Q: What does r²SCAN give for a substitutional gold impurity at the hafnium site in m-HfO2 (q = -3, Au displaced from the lattice site on relaxation, similar to a vacancy–interstitial complex)?
A: The distance from Au to O (the 4th nearest O among the neighbors of Au and of its starting site) is 2.67 Å, the stretching force constant between Au and O (the 4th nearest O among the neighbors of Au and of its starting site) is 1.9 eV/Å², the distance from Au to O (the 5th nearest O among the neighbors of Au and of its starting site) is 3.09 Å, the stretching force constant between Au and O (the 5th nearest O among the neighbors of Au and of its starting site) is 0.2 eV/Å², the distance from Au to O (the 6th nearest O among the neighbors of Au and of its starting site) is 3.23 Å and the stretching force constant between Au and O (the 6th nearest O among the neighbors of Au and of its starting site) is -0.3 eV/Å².